{"formula": "trigonal NiSnTeO6", "sg": "P-31c", "xc": "r²SCAN+U", "magnetization M [Bohr magnetons per atom]": 0.00}